Cs₃O₄Re (I-42m), point defect Ba_Cs (site 1 of 2), substitution level 1/12 by rSCAN (remark: doubtful: it includes the strain energy of another functional's geometry) → ΔE_sub -0.27 eV
NiPd₃Se₈ (C2/m), point defect Cl_Se (site 2 of 3), substitution level 1/24 by HSE06+D3(BJ) → ΔE_sub 0.08 eV
Cr₄ScTa (F-43m), point defect Hf_Sc, substitution level 1/4 by r2SCAN meta-GGA → ΔE_sub -0.73 eV
AlB2-type zirconium diboride (P6/mmm), point defect La_Zr, substitution level 1/8 by DFT-LDA (remark: doubtful: it includes the strain energy of another functional's geometry) → ΔE_sub 4.23 eV
Si₃Y (I4/mmm), point defect Ru_Y (17-fold site), substitution level 1/8 by DFT (PBEsol) (remark: doubtful) → ΔE_sub 2.50 eV
Ti2Ag (I4/mmm), Ca substituting for Ti, 1 in 18 by r²SCAN+SOC (remark: doubtful: it includes the strain energy of another functional's geometry) → ΔE_sub 1.63 eV
CHf₄N₄Zr (I4mm), point defect S_N (site 1 of 4), substitution level 1/20 by DFT (PBEsol) → ΔE_sub 2.53 eV
Bi4Ta2O11 (P-1), Se substituting for O (site 4 of 11), 1 in 22 by DFT-LDA (remark: doubtful: it includes the strain energy of another functional's geometry) → ΔE_sub 3.57 eV
L12 Pd₃Sn, point defect Mo_Pd, substitution level 1/24 by DFT (PBEsol) (remark: doubtful) → ΔE_sub 2.10 eV
GeSi (P-6m2), point defect As_Ge (site 1 of 3), substitution level 1/24 by PET-OMat-S (machine-learned potential) → ΔE_sub 0.24 eV
CuInSiTe₄ (I-4), point defect S_Te, substitution level 1/20 by DFT-LDA (remark: doubtful: it includes the strain energy of another functional's geometry) → ΔE_sub -0.77 eV
wolframite indium tantalate, point defect C_O (next to 1 In and 2 Ta), substitution level 1/16 by DFT (PBEsol) → ΔE_sub 8.43 eV
Hf₅RuZn₄ (P4/mmm), point defect Nb_Hf (site 1 of 3), substitution level 1/20 by r2SCAN meta-GGA (remark: doubtful) → ΔE_sub 0.53 eV
Al₂Au₁₀Sr (P-1), point defect Pd_Au (next to 2 Al, 7 Au and 1 Sr), substitution level 1/20 by DFT (PBEsol) → ΔE_sub -0.39 eV
CoNi₈ (I4/mmm), point defect Li_Ni (next to 1 Co and 11 Ni), substitution level 1/24 by PET-OMat-S (machine-learned potential) → ΔE_sub 0.05 eV
full-Heusler Ni₂SnTi, point defect Hf_Ti, substitution level 1/8 by DFT (PBEsol) → ΔE_sub -0.11 eV
Sn4SeTe3 (Cmmm), P substituting for Se, 1 in 4 by HSE06 hybrid DFT (remark: doubtful) → ΔE_sub 1.15 eV
CdCs₂S₂ (Ibam), point defect Zn_Cd, substitution level 1/6 by HSE06 hybrid DFT → ΔE_sub -0.30 eV
rhombohedral LAO, point defect In_Al, substitution level 1/8 by DFT (PBEsol) → ΔE_sub 5.23 eV
RhPt3Al4 (R3), Pd substituting for Pt, 1 in 12 by rev-vdW-DF2 (remark: doubtful: it includes the strain energy of another functional's geometry) → ΔE_sub 0.21 eV
orthorhombic barium indate, point defect Si_In (6-fold site), substitution level 1/8 by BLYP (remark: doubtful: it includes the strain energy of another functional's geometry) → ΔE_sub -1.64 eV
AsNiZn (F-43m), point defect Mg_Zn, substitution level 1/8 by r2SCAN meta-GGA → ΔE_sub -0.57 eV
AlAs₂B (P-4m2), point defect Se_As (next to 2 Al and 2 B), substitution level 1/16 by r2SCAN meta-GGA (remark: doubtful) → ΔE_sub 0.72 eV
rock-salt magnesium selenide (Fm-3m), point defect Ga_Mg, substitution level 1/16 by HSE06 hybrid DFT (remark: doubtful: it includes the strain energy of another functional's geometry) → ΔE_sub 2.69 eV
Cu₄LaP₃ (P4/mmm), point defect C_P (4-fold site), substitution level 1/12 by WC (remark: doubtful: it includes the strain energy of another functional's geometry) → ΔE_sub 3.10 eV
AlN₄ScY₂ (C2/m), point defect Ti_Y, substitution level 1/8 by r²SCAN+rVV10+SOC (remark: doubtful: it includes the strain energy of another functional's geometry) → ΔE_sub -0.10 eV
Ca₃Ir₄Si₄ (I-42m), point defect Cu_Ir, substitution level 1/12 by DFT (PBEsol) → ΔE_sub 1.13 eV
Nb₁₄PtV (P4/mmm), point defect Ti_Nb (site 1 of 5), substitution level 1/28 by PET-OMat-S (machine-learned potential) → ΔE_sub -0.03 eV
Cu₂HgS₃SeSn (Cm), point defect Cl_Se, substitution level 1/4 by r2SCAN meta-GGA → ΔE_sub 0.18 eV
B₂BaO₇Sb₂ (R32), point defect As_Sb, substitution level 1/8 by MACE-MPA-0+D3(BJ) (machine-learned potential) → ΔE_sub 0.18 eV
zinc-blende InAs (F-43m), Au substituting for In, 1 in 16 by revTPSS (remark: doubtful: it includes the strain energy of another functional's geometry) → ΔE_sub 1.52 eV
NaC4N3 (P-1), P substituting for N (site 1 of 3), 1 in 18 by DFT (PBEsol) (remark: doubtful: the cell isn't fully relaxed) → ΔE_sub 1.74 eV